Compound; Symmetry; Theory; Result
AlBP2; Pmn2_1, #31; DFT (PBEsol); volume 15.5 Å³ per atom
Na2TaNbS6; R3; HSE06@PBE; calculated VBM–CBM gap 1.98 eV